DFT results

According to HSE06+D3, SrTiN2 (P4/nmm) has a magnetic moment per atom of 0.00 μ_B/atom.
According to r²SCAN, cubic ZnAl$_5$O$_8$ (F-43m, no. 216) has a magnetic moment per atom of 0.00 μ_B/atom.
According to r2SCAN+rVV10, orthorhombic Zr$_3$WN$_6$ (Iba2, no. 45) has a magnetic moment per atom of 0.00 μ_B/atom.
At the r²SCAN level, tetragonal Mn$_2$Fe$_5$Al (I4/mmm, no. 139) shows a magnetic moment per atom of 1.55 μ_B/atom.
At the r²SCAN level, orthorhombic Y$_5$HfIr$_6$ (Cmmm, no. 65) shows a magnetic moment per atom of 0.00 μ_B/atom.
According to r²SCAN, BaCuGa (P63/mmc) (remark: the magnetic order is undecided) has a magnetic moment per atom of 0.00 μ_B/atom.
According to HSE06+D3, LiZnSb (P63mc) has a magnetic moment per atom of 0.00 μ_B/atom.
According to r²SCAN, hexagonal SrAuAs (P6$_3$/mmc, no. 194) has a magnetic moment per atom of 0.00 μ_B/atom.
At the HSE level, K2Zn3Se4 (Ibam) shows a magnetic moment per atom of 0.00 μ_B/atom.
According to r2SCANh, RaTi6O13 (P-1) has a magnetic moment per atom of 0.00 μ_B/atom.
At the r2SCAN+rVV10 level, monoclinic Ta$_2$Te$_3$ (C2/m, no. 12) shows a magnetic moment per atom of 0.00 μ_B/atom.
According to r²SCAN, tetragonal Mn$_4$RuGa$_5$ (P4/mmm, no. 123) has a magnetic moment per atom of 0.00 μ_B/atom.
According to HSE, AgCd2AlS4 (Cm) has a magnetic moment per atom of 0.00 μ_B/atom.
At the r²SCAN level, tetragonal Cs$_2$MnF$_5$ (P4/mmm, no. 123) shows a magnetic moment per atom of 0.00 μ_B/atom.
According to HSE, cubic Zn$_4$OS$_3$ (P-43m, no. 215) has a magnetic moment per atom of 0.00 μ_B/atom.
At the r2SCANh level, monoclinic AgGaTeS (Cc, no. 9) shows a magnetic moment per atom of 0.00 μ_B/atom.
At the r²SCAN level, Hf2NbAl (Cmcm) shows a magnetic moment per atom of 0.00 μ_B/atom.
According to r²SCAN, cubic Y$_4$MgCo (F-43m, no. 216) has a magnetic moment per atom of 0.00 μ_B/atom.
At the GGA-PBEsol level, YZr2N3 (I4/mmm) shows a magnetic moment per atom of 0.00 μ_B/atom.
At the HSE level, spinel MgRh$_2$O$_4$ (Fd-3m, no. 227) shows a magnetic moment per atom of 0.00 μ_B/atom.
According to r²SCAN, tetragonal CdIn$_4$I$_6$ (P4/mnc, no. 128) has a magnetic moment per atom of 0.00 μ_B/atom.
According to r²SCAN, Ti3Pd4Zn4 (Immm) has a magnetic moment per atom of 0.00 μ_B/atom.
At the r²SCAN level, monoclinic Tm$_2$Ta$_2$C$_3$ (C2/m, no. 12) (remark: 4f moments left out) shows a magnetic moment per atom of 0.00 μ_B/atom.
According to r²SCAN, orthorhombic Mg$_2$Al$_4$Ge$_5$O$_{18}$ (Cccm, no. 66) has a magnetic moment per atom of 0.00 μ_B/atom.